Calculated properties

We ran r2SCAN+SOC on the (100) facet of CsK₂Au₂ [Cmc2₁] (5.1 Å film) (remark: doubtful: it includes the strain energy of another functional's geometry) and found that its surface energy per unit area is 0.17 J/m2. When neutral v(S) (site 3 of 4) in Mg₂Pb₅S₇ [C2/m] (42-atom cell) is calculated with vdW-DF-cx, the theoretical largest eigenvalue gap in the neighborhood of the Fermi level is 0.274 eV and the theoretical highest occupied to lowest unoccupied eigenvalue gap is 0.274 eV. We ran PET-OMat-S (machine-learned potential) on neutral v(In) (site 2 of 2) in YSc₂In₃N₆ [P4/mmm] (48-atom cell, from the pure elements) and found that its energy of formation is 3.59 eV. When TaWMo2P4 [P3m1] is calculated with DFT (r2SCAN), the lattice parameter a is 3.254 Å and the lattice constant c is 12.88 Å. We ran hybrid DFT (HSE06) on the (11-20) surface of CaZnPH [P63mc] (4.0 Å film) and found that its height difference between the highest and lowest nuclei in the film is 2.123 Å and its min. internuclear distance is 1.664 Å. We ran DFT (r2SCAN) on Ti3Nb2Ru6Al [Pmm2] (remark: doubtful: the average over energy may be far from the value at the Fermi level itself, and can even change the other way) and found that its N(E) within ~0.4 eV of E_F is 0.449 states/eV per atom. When neutral v(Rh) in LaRh₂CoGa₄ [R3̄m] (32-atom cell) is calculated with DFT (r2SCAN), the average outward relaxation of the first-neighbor shell around the defect is -0.077 Å and the largest atomic shift in the host crystal is 0.197 Å. We ran DFT (r2SCAN) on the (112̄0) facet of HfTa₂NbC₄ [R3m] (6.3 Å film) and found that its surface energy per unit area is 3.51 J/m2. We ran DFT (r2SCAN) on the (100) surface of SnGeSSe [Pmmn] (9.9 Å film) (remark: doubtful) and found that its work function Φ is 4.20 eV. When a 2D sheet of TiSnSe₄ [P2/c] (2 layers) is calculated with rVV10, the electron affinity is 5.70 eV. We ran hybrid DFT (HSE06) on FrSbO₃ [P1̄] and found that its lattice parameter a is 5.384 Å and its lattice constant c is 28.80 Å. We ran HSE12 on UCu₂Ge₂ [I4/mmm] and found that its theoretical electronic band gap is 0.00 eV. When UCu2Ge2 (I4/mmm) is measured, the band gap is 0 eV (ThCr2Si2 type, a metal, no gap). We ran HSE06+D3(BJ) on a neutral Br vacancy (site 2 of 3) in Zr2IBr5 [Amm2] (32-atom cell, from the pure elements) (remark: doubtful: it includes the strain energy of another functional's geometry) and found that its energy of formation is 4.38 eV. We ran hybrid DFT (HSE06) on a neutral H vacancy in KSrRhH6 [F-43m] (36-atom cell, from the pure elements) (remark: doubtful: it includes the strain energy of another functional's geometry) and found that its energy of formation is 1.40 eV. When the (010) surface of Sc2Se3 [P21/m] (13.3 Å film) is calculated with hybrid DFT (HSE06), the average nearest-neighbor distance is 2.581 Å, the height difference between the highest and lowest nuclei in the film is 12.45 Å and the min. internuclear distance is 2.460 Å. When CoNi4Cu5 [C2/m] is calculated with MACE-MPA-0 (machine-learned potential) (remark: without LO-TO splitting), the maximum zone-center phonon frequency (no LO-TO splitting) is 250 cm⁻¹. We ran DSH on a neutral Al vacancy (next to 1 As and 3 P) in GaAl3P2As2 [P3m1] (32-atom cell) and found that its theoretical largest eigenvalue gap in the neighborhood of the Fermi level is 1.566 eV and its theoretical highest occupied to lowest unoccupied eigenvalue gap is 0.000 eV. When Hf₄Pt₂NiPdGe₄ [Cm] is calculated with TPSS (remark: doubtful: it includes the strain energy of another functional's geometry), the heat of formation is -0.80 eV per atom. We ran BEEF-vdW on As substituting for S (next to 1 Mo and 2 W) in SnW2MoS8 [Pmm2] (1 in 16) and found that its N(E) within ~0.4 eV of E_F is 0.329 states/eV per atom. We ran rVV10 on Cs(K) in a sheet of KOsOCl₄ (1 in 4) and found that its N(E) within ~0.4 eV of E_F is 0.580 states/eV per atom, its spin polarisation of the electronic states near the Fermi level is -24.64 % and its highest spin magnetic moment among all atomic sites is 0.442 μ_B. We ran hybrid DFT (HSE06) on the (001) facet of ScPtGe [Pnma] (14.8 Å film) (remark: doubtful: it includes the strain energy of another functional's geometry) and found that its surface energy per unit area is 1.91 J/m2. When Sb(Te) (site 5 of 6) in MgCd₂Te₃ [P3m1] (1 in 18) is calculated with B3LYP, the theoretical largest eigenvalue gap in the neighborhood of the Fermi level is 1.602 eV and the theoretical highest occupied to lowest unoccupied eigenvalue gap is 0.000 eV. We ran DFT (PBEsol) on the (001) facet of GeSi₅ [P2/c] (12.3 Å film, hydrogen-capped) and found that its electron affinity is 3.94 eV. We ran HSE06+D3(BJ) on V substituting for Pt in 1T-PtSe2 [P-3m1] (1 in 9) and found that its ΔE_sub is -0.90 eV. We ran hybrid DFT (HSE06) on neutral v(F) (site 3 of 3) in TiGaF₅ [C2/c] (28-atom cell) and found that its theoretical largest eigenvalue gap in the neighborhood of the Fermi level is 1.883 eV, its theoretical highest occupied to lowest unoccupied eigenvalue gap is 0.309 eV, its total magnetic moment per cell is 1 μ_B and its highest spin magnetic moment among all atomic sites is 0.399 μ_B. We ran SevenNet-l3i5 (machine-learned potential) on CoCu2Al8 [C2/m] and found that its Voigt–Reuss–Hill shear modulus is 27.37 GPa, its Young's modulus E in the Hill approximation is 75.22 GPa, its ν_H is 0.374, its v_L (polycrystal) is 5.836 km s⁻¹, its transverse sound velocity v_t of the polycrystalline aggregate is 2.616 km s⁻¹ and its Debye temperature derived from elastic moduli is 354.9 K. We ran DFT (PBEsol) on the (001) facet of WTi₃O₈ [Immm] (10.0 Å film) (remark: doubtful) and found that its work function Φ is 4.38 eV. We ran DFT (PBEsol) on Sc(Ba) (site 2 of 3) in Ba₃SrRu₄O₁₂ [Pm] (1 in 6) (remark: doubtful: the result may have an error that comes from the set-up or the analysis) and found that its average bond length at the dopant site (12 nearest neighbors) is 2.659 Å. When Ge(Sb) (5-fold site) in USb₂ (uranium diantimonide) [P4/nmm] (1 in 16) is calculated with DFT (LDA), the N(E) within ~0.4 eV of E_F is 2.211 states/eV per atom, the spin polarisation of the electronic states near the Fermi level is 2.56 %, the total magnetic moment per cell is 0.609 μ_B and the highest spin magnetic moment among all atomic sites is 1.654 μ_B. When neutral v(Ni) (4-fold site) in CoNi₅S₈ [I4̄m2] (28-atom cell) is calculated with vdW-DF2, the N(E) within ~0.4 eV of E_F is 0.570 states/eV per atom. We ran TPSSh on MgAl₂O₄ (magnesium aluminium oxide) [Cmcm] and found that its theoretical largest eigenvalue gap in the neighborhood of the Fermi level is 6.406 eV and its theoretical highest occupied to lowest unoccupied eigenvalue gap is 6.406 eV. When Cu₂Bi₂O₂SSe [P4mm] is calculated with r2SCAN+D3(BJ), the mean atomic volume is 16.4 Å^3/atom.